First-principles data

crystal  space group  system  theory  result
CdSiP2  I-42d  temperature: 600, carriers: holes, doping: 19  r²SCAN  AMSET p-type PF_best/PF_worst at 600 K and the optimal doping for the best axis 1.3; peak p-type ZT at 600 K with an assumed lattice thermal conductivity 0.85; DP constant for holes 1.0 eV; high-frequency dielectric constant used as input to AMSET 9.6
CuBS2  I-42d  temperature: 600, carriers: holes, doping: 19  r²SCAN  AMSET p-type PF_best/PF_worst at 600 K and the optimal doping for the best axis 1.8; peak p-type ZT at 600 K with an assumed lattice thermal conductivity 1.08; DP constant for holes 0.8 eV; high-frequency dielectric constant used as input to AMSET 7.8; ε_static as supplied to AMSET 9.1; ħω_po 65 meV